DD-PBE0 on HSE06 geometries predicts that hafnium-site strontium neighboring hafnium-site tantalum in polar orthorhombic HfO2 in Pca21 (charge 0, spin 1/2, about C1 symmetry, nucleus: Ta with 7 O at 1.85 to 2.27 Å, part of the defect, 3.71 Å from the atom with the most spin) (remark: this charge is never the stable one; the electron may be partly the host's own) has a net spin on the atom (in its Voronoi cell) of 0.000 electrons.
HSE gives silicon-site magnesium in zinc-blende SiC (3C polytype, charge 0, spin 1, about C3v symmetry, nucleus: Si with 4 C at 1.84 to 1.89 Å, 1.84 Å from the atom with the most spin, mean of 3 alike) a net spin on the atom (in its Voronoi cell) of -0.002 electrons, a net s spin on the atom (in its PAW sphere) of -0.003 electrons, a net p spin on the atom (in its PAW sphere) of -0.006 electrons and a net d spin on the atom (in its PAW sphere) of 0.006 electrons.